| crystal | symmetry | system | functional | calculated band gap [eV] |
|---|---|---|---|---|
| monoclinic Ga3As2Sb | Cm | on the lattice of In3As2Sb | HSE06 | 0.0 |
| trigonal Al2AsSb | P3m1 | - | WC | 0.4 |